Computed values

compound	symmetry	case	method	remark	unstable stacking-fault energy, relaxed only along the normal [mJ/m²]
Sn	I41/amd	slip by 1/2[1-11] on (011)	PBEsol on r2SCAN geometries	not checked against measurements	349